First-principles data

At the PBEsol level, a (11-20)-oriented hcp Re surface (t_film = 4.1 Å) shows a density of states N(E) averaged over approximately EF ± 0.2 eV of 1.208 states/eV per atom.

According to rSCAN, a (001)-oriented WGeSi surface (Cmcm, no. 63) (t_film = 11.5 Å) has a density of states N(E) averaged over approximately EF ± 0.2 eV of 0.536 states/eV per atom.

At the WC level, Au3Cu (Pm-3m, no. 221) (remark: doubtful) shows a density of states N(E) averaged over approximately EF ± 0.2 eV of 0.331 states/eV per atom.

According to PBE, Nb3NiZn (I4mm, no. 107) has a density of states N(E) averaged over approximately EF ± 0.2 eV of 0.699 states/eV per atom, a shear modulus (VRH average) of 53.59 GPa, a modulus of elasticity (Hill average) of 144.7 GPa, a C11 of 220.8 GPa, a C12 of 138.6 GPa and a C13 of 118.8 GPa.

According to WC, TiAl4 (C2/m, no. 12) has a density of states N(E) averaged over approximately EF ± 0.2 eV of 0.499 states/eV per atom.

At the PBEsol level, the (100) surface of Zr2N (P42/mnm) (8.1 Å film) shows a density of states N(E) averaged over approximately EF ± 0.2 eV of 1.045 states/eV per atom.

According to PBEsol, a (10-10)-oriented TaNbN2 surface (P-3m1, no. 164) (t_film = 10.0 Å) has a density of states N(E) averaged over approximately EF ± 0.2 eV of 0.408 states/eV per atom.

At the LDA level, a (010)-oriented ZrTiSi4 surface (Amm2, no. 38) (t_film = 9.0 Å) shows a density of states N(E) averaged over approximately EF ± 0.2 eV of 0.509 states/eV per atom.

According to PBEsol, Rh3Te4 (C2/m, no. 12) has a density of states N(E) averaged over approximately EF ± 0.2 eV of 0.555 states/eV per atom.

At the PBEsol level, anatase IrO2 shows a density of states N(E) averaged over approximately EF ± 0.2 eV of 0.599 states/eV per atom.

At the PBE level, a (010) thin film of BaSr (thickness ≈ 13 Å, indexed as {110} in the underlying cubic cell, K substituted for the outermost Ba) shows a density of states N(E) averaged over approximately EF ± 0.2 eV of 1.167 states/eV per atom.

According to PBE, GdRuPdSi2 (I-4m2) has a density of states N(E) averaged over approximately EF ± 0.2 eV of 0.499 states/eV per atom, a DOS spin polarization near EF of -4.66 %, a shear modulus (VRH average) of 83.65 GPa, a modulus of elasticity (Hill average) of 209.9 GPa, a C11 of 234.0 GPa and a C12 of 107.9 GPa.

According to PBE, the (110) facet of tetrataenite (NiFe) (t_film = 8.7 Å) has a density of states N(E) averaged over approximately EF ± 0.2 eV of 0.852 states/eV per atom and a maximum local spin moment of 3.050 μB.

According to PBE, a (11-20)-oriented WMoN2 surface (P3m1, no. 156) (t_film = 7.4 Å) has a density of states N(E) averaged over approximately EF ± 0.2 eV of 0.476 states/eV per atom.

At the r2SCAN level, a (001)-oriented rock salt TaC surface (Fm-3m, no. 225) (t_film = 17.9 Å) shows a density of states N(E) averaged over approximately EF ± 0.2 eV of 0.314 states/eV per atom.

According to PBE, the (11-20) surface of TaNbC (P3m1) (4.7 Å film) has a density of states N(E) averaged over approximately EF ± 0.2 eV of 0.834 states/eV per atom.

At the rev-vdW-DF2 level, GeSiCSn (P3m1, no. 156) shows a density of states N(E) averaged over approximately EF ± 0.2 eV of 0.067 states/eV per atom.

According to WC, a (100) film of TiSi (about 7 Å thick) has a density of states N(E) averaged over approximately EF ± 0.2 eV of 0.689 states/eV per atom.

At the PBE level, NiAg2Al3 (P4/mmm, no. 123) shows a density of states N(E) averaged over approximately EF ± 0.2 eV of 0.291 states/eV per atom, a shear modulus (VRH average) of 29.25 GPa, a modulus of elasticity (Hill average) of 80.33 GPa, a C11 of 143.4 GPa, a C12 of 94.84 GPa and a C13 of 95.00 GPa.

According to LDA, a (010)-oriented LiMg2Sn surface (Cm, no. 8) (t_film = 9.7 Å) has a density of states N(E) averaged over approximately EF ± 0.2 eV of 0.363 states/eV per atom.

At the PW91 level, a two-dimensional structure of 1T-CrTe2 (1L) shows a density of states N(E) averaged over approximately EF ± 0.2 eV of 0.537 states/eV per atom, a DOS spin polarization near EF of 62.38 % and a maximum local spin moment of 3.124 μB.

According to PBEsol, a (010)-oriented GeSi4C surface (Cm, no. 8) (t_film = 5.4 Å) has a density of states N(E) averaged over approximately EF ± 0.2 eV of 0.258 states/eV per atom.

At the LDA (VWN) level, a (11-20) thin film of ThCd2 (about 8 Å thick, with lanthanum in place of the outermost thorium) (remark: doubtful) shows a density of states N(E) averaged over approximately EF ± 0.2 eV of 0.953 states/eV per atom.

According to PBEsol, a (100) thin film of InAl6 (thickness ≈ 14 Å, indexed as {221} in the underlying cubic cell, Sn substituted for the outermost Al) has a density of states N(E) averaged over approximately EF ± 0.2 eV of 0.450 states/eV per atom.